Simulation summary

LiUO3 [R3c] / r2SCAN+U / vibrational Helmholtz energy A_vib at 50 K: 58 meV/atom / vibrational Helmholtz energy A_vib at 100 K: 56 meV/atom / vibrational Helmholtz energy A_vib at 200 K: 45 meV/atom / vibrational Helmholtz energy A_vib at 298 K: 26 meV/atom / vibrational Helmholtz energy A_vib at 600 K: -70 meV/atom / vibrational Helmholtz energy A_vib at 1000 K: -254 meV/atom
Bi2Ga2Al2O9 [Pbam] / r2SCAN meta-GGA / vibrational Helmholtz energy A_vib at 50 K: 71 meV/atom / vibrational Helmholtz energy A_vib at 100 K: 70 meV/atom / vibrational Helmholtz energy A_vib at 200 K: 61 meV/atom / vibrational Helmholtz energy A_vib at 298 K: 45 meV/atom / vibrational Helmholtz energy A_vib at 600 K: -39 meV/atom / vibrational Helmholtz energy A_vib at 1000 K: -205 meV/atom